At the PBEsol level, Hf1 Pd4 Si4 W3 in Pm shows a W–neighbour distance averaged over the 15 closest atoms of 2.933 angstrom and a Hf–neighbour distance averaged over the 15 closest atoms of 2.961 angstrom.